Computed values

Within HSE06 ΔSCF on r2SCAN+rVV10 geometries, an N atom (in C8H19N2OW; bonded to C and W, and to Hf of the surface) of the adsorbed product of the step O-W(NtBu)2(NMe2)* + H2O → O-W(NtBu)2(OH)* + HNMe2 (earlier: W(NtBu)2(NMe2)2 binds at O-H and loses NMe2 as HNMe2) on hydroxylated m-HfO2(-111) with terminal and bridging OH coverages of 2.3 and 2.3 nm⁻² (adsorbed at a surface density of 0.76 × 10¹⁴ per cm²) (remark: not checked against measurements; the product may have lower forms) is found to have a core-level N 1s binding-energy shift (relative to N bonded to C and W in gaseous W(NtBu)2(NMe2)2) of 0.24 eV.